Calculated properties

Q: What does r²SCAN give for Ba4H6O (P6_3mc, #186)?
A: The net spin moment is 0.00 μB/atom.